Simulation summary

compound	space group	system	experiment	functional	remark	theoretical bandgap energy [eV]
WS2	-	sheet, +0.75% biaxial strain in its plane	-	HSE06	doubtful: the step to a band edge, which was taken from another method's bands, may not hold here	2.19
Co2RuTa	P4/mmm	[001], [110] shear strain component = +3%	-	PBE	-	0.00
AuPt3	Pm-3m	constrained to the Fe3Au lattice	-	PBEsol	-	0.00
HfAgS2	R3m	-	-	PBE	-	0.00
SnGaNi6	P-6m2	+3.6% (0001) biaxial strain	-	PBEsol	-	0.00
GaIn2P3	Imm2	uniaxial ε_[010] = +1.6%, ε_⊥ = 0	-	HSE06@PBE	-	1.47
2H-tin disulfide	P-3m1	-	band gap = 2.1 eV (n-type)	PBE+D3(BJ)	-	1.23
Pd3Ge2	P-6m2	constrained to the Ni3Ge2 lattice	-	PBEsol	-	0.00